Task: estimate the HSE06 result for Ti3Al in Pm-3n (remark: doubtful).
Answer: density of states within about 0.2 eV of the Fermi level 1.086 states/eV per atom